Task: estimate the rev-vdW-DF2 result for the reaction Ti(NH3)CpCl* → Ti(NH3)(Cp)* + Cl* on N/Ti-terminated TiN(100).
Answer: dTS(Ti-Cl), breaking bond 3.39 Å, transition-state imaginary-mode wavenumber with immobile slab atoms, sign dropped 82 cm^-1, net Bader charge of the adsorbate at the transition state -0.04 e and ZPE difference between transition state and initial state -0.02 eV